Calculated properties

With r2SCAN+rVV10, we obtain for a shorted capacitor of polar (Pca21) Hf0.5Zr0.5O2 (111) between Pt(111) electrodes (6 cation planes thick, ordered alloy, fcc Pt strained to fit the film, abrupt single-domain model, polarization counted from cubic fluorite, with Si in place of all the outermost cations at its top interface, polarized away from the top interface, planes counted from the interface that the polarization points away from) (remark: not checked against measurements; an electrode reconstructed; the film became distorted at an interface) a layer-resolved out-of-plane cation–anion polar shift (cation layer 1) of 0.04 Å, a layer-resolved out-of-plane cation–anion polar shift (cation layer 2) of 0.10 Å, a layer-resolved out-of-plane cation–anion polar shift (cation layer 3) of 0.10 Å, a layer-resolved out-of-plane cation–anion polar shift (cation layer 4) of 0.11 Å, a layer-resolved out-of-plane cation–anion polar shift (cation layer 5) of 0.11 Å and a layer-resolved out-of-plane cation–anion polar shift (cation layer 6) of 0.16 Å.